DFT results

DD-r²SCAN predicts that a vacancy of O next to interstitial H in ZrSiO4 (space group I41/amd) (in its lowest form at each charge) (remark: not checked against measurements) has a min eig(P<sub>ij</sub>), elastic dipole tensor, q = -1, E<sub>F</sub> − E<sub>VBM</sub> = 0 (positive for expansion) of -8.5 eV, an intermediate principal value of the elastic dipole tensor (positive = expansive) for charge state -1, Fermi level at the VBM of -0.5 eV and a maximum eigenvalue of the elastic dipole tensor P<sub>ij</sub> for q = -1 and E<sub>F</sub> = E<sub>VBM</sub> (positive = expansive) of 6.0 eV.